r²SCAN+rVV10 gives a surface Si atom (bonded to Cl and 2 Si, and to O of the adsorbate; 1.9 Å below the adsorbate-free surface's top heavy atom) beside reacted CF3COOH (inserted into a surface Si-Si bond) on 2×1-reconstructed Si(100) slab with both atoms of every dimer singly Cl-terminated (0.85 nm⁻² coverage) (remark: other products may be lower) an internuclear distance of the silicon-chlorine bond of 2.05 angstrom, a shortest Si–Si bond of 2.33 angstrom, a max. Si-Si bond distance of 2.35 angstrom and a r(Si_surf–O_ads) of 1.66 angstrom.

HSE06 ΔSCF on r²SCAN+rVV10 geometries gives a Cl atom (bonded to Si; Cl-Si 2.04 Å; one of 4 alike) of intact adsorbed Si2Cl6 on amorphous Si3N4 with 4.3 NH2 and 4.3 NH per nm² (coverage 0.86 per nm²) (remark: its lab check passed, but had no case like this; one small patch, and a learned potential made the glass; the surface is metastable, as it has a lower form) a Cl 2p3/2 binding energy (referenced to the vacuum level of the adsorbate-free surface, calibrated to one measured line) of 203.82 eV.

HSE06 ΔSCF on r²SCAN+rVV10 geometries gives a Cl atom (bonded to Si of the surface) of reacted AlCl3 (split into AlCl2 (on O) and Cl (on Si)) on dried amorphous SiO2, with strained, exposed Si and 1.4 free OH per nm² (coverage 0.69 per nm²) (remark: its lab check passed, but had no case like this; one small patch, and a learned potential made the glass; the surface is metastable, as it has a lower form; other products may be lower) a Cl 2p3/2 binding energy (referenced to the vacuum level of the adsorbate-free surface, calibrated to one measured line) of 205.78 eV.

optB88-vdW//rev-vdW-DF2 gives the reaction Al(CH3)Cl2* → Al(CH3)Cl* + Cl* on Mo(111) (remark: the same calculation in rev-vdW-DF2 missed its lab check) an E_TS − E_IS, with the adsorbed reactant as initial state of 0.28 eV and a TS energy vs. gas-phase reactant of -3.15 eV.

HSE06 gives S on the O site (S_O) in monoclinic hafnium oxide (space group P21/c) (at the O site with 3 Hf neighbors (average distance 2.08 Å), spin moment 1 μB in the +1 charge state and 0 μB in the 0 charge state) (remark: it has rearranged away from the named sites; one charge is never the lowest (negative U); such values missed their lab check) a Franck–Condon relaxation energy in charge state +1 after a vertical transition from charge state 0 of 1.05 eV, a Huang–Rhys factor on the q = +1 potential energy surface, starting from the q = 0 structure of 29, an effective mode energy in charge state +1, one-dimensional +1/0 configuration coordinate of 29 meV, a Franck–Condon relaxation energy in charge state 0 after a vertical transition from charge state +1 of 1.44 eV, a Huang–Rhys factor on the q = 0 potential energy surface, starting from the q = +1 structure of 38 and an effective mode energy in charge state 0, one-dimensional +1/0 configuration coordinate of 34 meV.

r²SCAN+rVV10 on rescaled r²SCAN geometries gives B in an interstitial position (B_i) in rhodium aluminide (space group Pm-3m) (lowest-energy site, B coordinated by 2 Rh and 4 Al, referenced to α-rhombohedral B) (remark: not checked against measurements) a heat of solution without zero-point correction of 4.10 eV.

RPBE predicts that Au_4/θ-TaN(0001):NH (1 ML, on the next N sites) (putative global minimum, unreacted with the surface) (remark: the same calculation in r2SCAN+rVV10 missed its lab check; a larger cell may hold a lower, longer shape; an idealized termination) has an E_b = [n E_adatom/slab − E_cluster/slab − (n − 1) E_slab]/n of 0.75 eV, a dissociation energy for loss of one atom as an isolated adatom of 0.83 eV, a formation energy per atom relative to the bulk metal of 0.94 eV, a cohesive energy per atom of the adsorbed cluster, including its bonding to the surface, vs. free atoms (positive = bound) of 1.51 eV and a splitting energy into 2-atom + 2-atom adsorbed clusters of 1.10 eV.

ωB97X-D3(BJ) predicts that gaseous AlMe(OEt) (name: ethoxo(methyl)aluminium) has a Hirshfeld partial charge on aluminum of 0.40 e, a Hirshfeld charge on the CH₃ ligand of -0.15 e, a net charge on the OC2H5 ligand from Hirshfeld population analysis of -0.25 e, a Hirshfeld spin population on the Al atom of 0.78, a CH3 spin population (Hirshfeld) of 0.14 and a Hirshfeld spin on the OEt group of 0.08.

RPBE on rescaled rev-vdW-DF2 geometries predicts that a single Al_Rh defect on a site 0.7 Å under the stepped (211) surface of Rh (remark: the same calculation in rev-vdW-DF2 missed its lab check on pure metals) has a substitutional formation energy E_form (Al supplied by solid aluminum, Rh removed to solid rhodium) of -2.18 eV and a segregation energy relative to the equivalent site 4.5 Å below the surface (negative if this site is favored) of -0.50 eV.

r²SCAN + Boltzmann transport predicts that vanadium aluminum carbide MAX phase (remark: this method missed its lab check) has a ρ_a(295 K), phonon-limited of 13.9 μΩ·cm, a phonon-limited electrical resistivity along c at 295 K of 60.8 μΩ·cm and a directionally averaged electron-phonon resistivity at 295 K of 18.7 μΩ·cm.

LAK on r²SCAN geometries predicts that a Zn atom (neighbours O at 1.93, 1.97, 2.04 and 2.04 Å; nearest metal Zn at 2.97 Å; 3.81 Å from the defect) at an O vacancy (charge +2; the missing O was bonded to 2 Ga and 1 Zn; nearest metals Zn at 2.1 Å, Ga at 2.3 Å, Ga at 2.8 Å, Zn at 3.1 Å and In at 3.1 Å) in a-InGaZnO (In:Ga:Zn = 2:1:2) (remark: such values missed their lab check; a learned potential made the glass) has a ⁶⁷Zn quadrupole coupling constant (C_Q) of -18.6 MHz and an asymmetry η_Q of the quadrupole coupling tensor of 0.33.

DD-r²SCAN gives vacancy-mediated Se diffusion on the Si sublattice in 4H-silicon carbide (path: the lowest for long-range travel within one plane, charge +1) (remark: a rival form or path lies close; the supercell may bias an open shell's anisotropy; not checked against measurements) a lowest principal value of the elastic dipole difference, saddle point minus orientation-averaged ground state (positive = expansive) of 9.0 eV, a middle principal value of the elastic dipole difference between the transition state and the orientational average of the ground state, positive for expansion of 10.3 eV and a highest principal value of the activation elastic dipole tensor (saddle point minus orientation-averaged ground state, positive for expansion) of 26.8 eV.

LAK on r²SCAN geometries predicts that an O atom (bonded to 2 In, 1 Ga and 1 Zn; 3.12 Å from the defect) at interstitial H (charge -1; as H on metal; nearest metals In at 1.7 Å, Ga at 2.4 Å, In at 2.6 Å, In at 3.1 Å and In at 3.2 Å) in amorphous InGaZnO4 (remark: such values missed their lab check; a learned potential made the glass; usually not the lowest form at this charge; the sign means little, as η is near 1) has an electric quadrupole coupling constant C_Q of the O-17 nucleus of -2.47 MHz.

ωB97M-V//ωB97X-D3(BJ) predicts that the gas-phase dissociative ionization e⁻ + Hf(CH2tBu)Cl3 → Hf(CH2tBu)Cl2⁺ (rearranged) + Cl + 2 e⁻ (remark: not checked against measurements) has a 0 K thermochemical threshold energy of 11.54 eV.

r²SCAN+rVV10 predicts that H2/graphene (one molecule, free-standing sheet, one C6 ring missing, 6 rim C replaced by N) (dissociated and chemisorbed) (remark: one such state, which may not be the lowest) has a net spin moment of 0.00 μ_B.

LC-ωPBE-D3(BJ)/SMD//B3LYP-D4 with no outer waters gives the aqueous conversion of [Hf(NH2O)(OH)(H2O)5]²⁺ (distorted dodecahedral, singlet, ligand bound by 1 O on N and 1 amine N) to [Hf(NH2OH)(OH)2(H2O)4]²⁺ (pentagonal bipyramidal, singlet, ligand bound by 1 O on N, protonated at amine N) (balanced by liquid water; ligand, in any protonation state: hydroxylamine) (remark: not checked against measurements) a ΔG° at 25 °C of -10.7 kJ/mol.